Computed values

BaIrO₃ (barium iridium oxide) [P6₃mc], (10-10) facet, d_slab = 14.8 Å by HSE06 (remark: doubtful: the cells may differ in a second way, such as a distortion that only some of them made, so their differences needn't come from the stated change) → density of states within about 0.2 eV of the Fermi level 0.271 states/eV per atom
hexagonal perovskite BaNiO₃ by PBEsol+DMFT → largest lasting moment of a d shell in the paramagnet 0.008 μB, largest instantaneous moment of a d shell 1.176 μB
InRhBr₆ (indium rhodium bromide) [C2], isolated sheet, thickness of 2 layers by TASK → ionization energy 6.84 eV
ScCuOS [P4/nmm], (100) surface, 7.2 Å film by r2SCAN (remark: doubtful: the cells may differ in a second way, such as a distortion that only some of them made, so their differences needn't come from the stated change) → ionization energy 4.10 eV